DFT results

| formula | case | method | remark | reaction energy (each species adsorbed separately) [eV] |
|---|---|---|---|---|
| NH$_3$* → NH$_2$* + H* on Mo(110) precovered with 2.7 CH$_2$CHCH$_2$/nm² | surface cell area 1.12 nm² | RPBE//rev-vdW-DF2 | not checked against measurements | -0.82 |